Calculated properties

formula  space group  system  functional  conduction band minimum below the vacuum level [eV]
tetragonal InAl2P2Sb(100) slab  I-4m2  8.2 Å film  r²SCAN  4.0